DFT results

Calculations on *Al(C2H5)2 + *RuF5 → *Al(C2H5)2F + *RuF4 on Al-terminated RuAl(100) with harmonic transition-state theory on rev-vdW-DF2 (remark: this method missed its lab check on barriers) yield a log10 of the backward rate constant in s⁻¹ (300 °C, per site at unit coverages) of -11.6.